Calculated properties

- RbKO [R-3m]: PBEsol elastic constant C33 30.80 GPa, elastic constant C44 20.41 GPa, Poisson's ratio (Hill average) 0.324, longitudinal speed of sound in a polycrystal 3.582 km/s, transverse speed of sound in a polycrystal 1.827 km/s, elastic Debye temperature 214.2 K
- ZrTi2O [Cmmm]: rMS-RPBEl volume 15.0 Å³/atom
- Sr4Sb2O [I4mm]: SevenNet-l3i5 (machine-learned potential) bulk modulus 37 GPa
- Sc₂NiZn₃ [R3̄m]: PET-OMat-S (machine-learned potential) elastic constant C44 47.56 GPa, Poisson's ratio (Hill average) 0.297, longitudinal speed of sound in a polycrystal 5.016 km/s, transverse speed of sound in a polycrystal 2.694 km/s, elastic Debye temperature 354.5 K
- N2S3O2 [C2/c], at 6 GPa: RS-DDH calculated band gap 2.08 eV
- Pd₄NiAu [P4/mmm]: PBEsol volume 14.3 Å³/atom
- stannite Cu₂HgSnTe₄, +1.5% biaxial strain in the (001) plane: r²SCAN0 volume 30.3 Å³/atom
- ScAlPAs [R3m]: r²SCAN lowest optical phonon at the zone centre (negative if imaginary) 34.41 cm⁻¹, mean electronic relative permittivity 8.124, long-wavelength refractive index (mean over directions) 2.850
- CsNO2 [Imm2]: LDA (remark: doubtful) hole mass (harmonic mean over directions) 2.189 m_e
- Sc₃In₃AlN₇ [R3m]: mBEEF calculated smallest direct gap 2.200 eV
- InAlBP₃ [Cm]: HSE06 volume 18.5 Å³/atom
- MoN₂ [P6̄m2]: DD-RSH-CAM calculated band gap 1.17 eV
- SnZnTe2 [R3m]: r²SCAN0 calculated smallest direct gap 1.212 eV
- SrNb₂Se₆ [C2/m]: LDA (remark: doubtful: it includes the strain energy of another functional's geometry) formation energy -0.79 eV/atom
- Li₈PoTe₃ [Pm3̄m]: PET-MAD-S 1.6 (machine-learned potential) formation energy -1.16 eV/atom
- TiNbGaAl [Pmmm], -2% biaxial strain in the (100) plane: r²SCAN+SOC volume 15.8 Å³/atom
- Ge₅Si [I4̄m2], +1.6% biaxial strain in the (001) plane, other dimensions held: Tersoff (force field) energy relative to the unstrained cell 6.404 meV/atom, mean in-plane stress, positive in tension 2.803 GPa
- MgZn₄S₃Te₂ [Imm2]: TPSS (remark: doubtful: it includes the strain energy of another functional's geometry) formation energy -0.70 eV/atom
- GeC₂N₂S₂ [P1̄]: rVV10 volume 19.0 Å³/atom
- 1T-MnO2 [P-3m1]: rVV10 formation energy -1.80 eV/atom [experiment: MnO2 (TiO2 type): formation enthalpy -520 kJ/mol, or -1.8 eV/atom]
- HfTe [I4₁md], +6.75% shear strain between [110] and [001]: LDA calculated band gap 0.00 eV
- PdCuZn₂ [Fm3̄m], on the lattice of PdCuAl2: HSE06 density of states within about 0.2 eV of the Fermi level 0.258 states/eV per atom, mean Fermi velocity 13.46 10⁵ m/s
- Mg₃HgO₄ [P3m1]: WC volume 13.3 Å³/atom
- beta-TiIr [Pm3̄m]: PBEsol (remark: doubtful) mean Fermi velocity 2.996 10⁵ m/s